Compound & Space group & Method & Result \\
\hline
orthorhombic AgCsCl2 & - & r2SCAN+rVV10 & cesium 5p occupation number per atom 6.0; occupied Cs 5p band center relative to the valence band maximum -7.53 eV; silver 4d occupation number per atom 9.9; occupied Ag 4d band center relative to the valence band maximum -2.02 eV; chlorine 3p occupation number per atom 5.7; occupied Cl 3p band center relative to the valence band maximum -2.58 eV \\
Sc4Au2In5 & P2/m & r²SCAN & E_f -0.6 eV atom⁻¹ \\